Computed values

Crystal	Space group	Method	Result
V4CAs2	Pbam	r2SCAN	mean Bader basin volume (V) 10.1 Å³; mean Bader basin volume (C) 11.5 Å³; mean Bader basin volume (As) 19.7 Å³
CsMnMoCl6	P312	r2SCAN+U+rVV10 shifted to the HSE06 gap	onset of direct absorption at 1 per μm 4.19 eV; theoretical onset above band gap 0.53 eV; onset of direct absorption at 10 per μm 5.61 eV; direct absorption at 589 nm 0.00 per μm; efficiency of an ideal solar cell 0.5 μm thick by direct absorption 0.0 %